First-principles data

At the r2SCAN level, an O vacancy near the interface of SiO2 on Si3N4 (1.5 Å into the amorphous SiO2 from interface 1, at a site bonded to 2 Si) (remark: one site in one model; one charge is only metastable; includes a wider rearrangement of the stack; not converged with the cell's size; the same calculation in HSE06 missed its lab check) shows a transition level above valence band of amorphous Si3N4 (+2/0) of -0.62 eV.